Simulation summary

Nb2GeB2 (space group P-6m2) / r2SCAN with the coupling to phonons / γ (r2SCAN) 5.96 mJ/(mol K²)
SiHCl (space group P21/m) / DFT-HSE06 / calculated energy band gap 3.21 eV